Simulation summary

Ag atom inserted into amorphous Zn2SiO4, cell average, taking the minimum-energy configuration from each cell by r2SCAN meta-GGA (remark: not checked against measurements; a learned potential made the glass; a charge between them is left out, as it didn't stay on the guest) → transition level ε(+/-) measured from the VBM 2.60 eV
an extra Ru atom in amorphous TiSi2O6, charge +2, mean over cells by r²SCAN+rVV10 on r²SCAN geometries (remark: not checked against measurements; a learned potential made the glass) → overall barrier to travel 10 Å from the most stable position 2.11 eV
amorphous In2O3, O atom (bonded to 4 In; to 3 In without the defect; 3.92 Å from the defect) at interstitial H (charge -1; as a hydroxyl; nearest metals In at 2.5 Å, In at 2.6 Å, In at 2.6 Å, In at 2.7 Å and In at 3.0 Å) by r2SCAN meta-GGA (remark: not checked against measurements; a learned potential made the glass; it may ionize in a larger cell; metals trap two of the electrons, and in HSE06 such forms are almost never as stable as charge +1; includes a lasting rearrangement of the glass; without the cell's charged background, about 0.2 eV higher per unit of positive charge; with the core hole its sign may differ) → initial-state O 1s core-level binding energy shift relative to the O average in the defect-free film 0.60 eV, initial-state contribution to the O 1s binding energy shift, referenced to the same atom with no defect present 0.11 eV
reaction of HF with Si(OH)2F–OSiH3 (model compound for SiO2) that cleaves the Si–O linkage in aqueous solution, plus 6 explicit H2O, etchant conc. 1 M, proceeding associatively on a path other than the lowest found by ωB97M-V/C-PCM//B3LYP-D4 (remark: this method missed its lab check) → activation free energy at 25 °C (largest rise from the reactants or any earlier minimum) 45.6 kJ/mol